1. tetragonal PbSe<sub>2</sub> (I4/mcm), +1.5% (001) biaxial strain, out-of-plane dimension fixed: GFN1-xTB (tight binding) (remark: without LO-TO splitting) highest optical phonon frequency at Γ 294 1/cm
2. hexagonal BaNiCuSi (P-6m2): PBEsol second-order elastic constant C<sub>33</sub> 112.7 GPa, second-order elastic constant C<sub>44</sub> 12.45 GPa, isotropic Poisson ratio (VRH) 0.324, longitudinal wave speed c<sub>L</sub> in a polycrystal 4.319 km s⁻¹, polycrystalline shear wave velocity 2.204 km s⁻¹, Debye temperature (elastic) 271.4 K